Simulation summary

Crystal; Space group; Functional; High-frequency dielectric constant; Wavenumber of the lowest optical phonon at the Γ point [1/cm]; Highest zone-centre phonon wavenumber with the longitudinal-optical (LO) correction [1/cm]
Li2TiTeO6; Pnn2, No. 34; HSE06 hybrid DFT; 3.88; 60; 848